Calculated properties

HSE06-D3(BJ) on r2SCAN+rVV10 geometries run on a bilayer of α-In2Se3 (fourfold side down) on α-In2Se3 (fourfold side up) in AcBbA AbBcA stacking, under a vertical pressure of 1 GPa, sites lettered from the bottom, anions in capitals (remark: not checked against measurements; a layer's own planes slip at some shifts, so it may keep its form only by symmetry; sensitive to the layer spacing, which this method didn't relax) finished: energy (enthalpy) relative to AcBbA BcCaB stacking = 210.18 meV per unit cell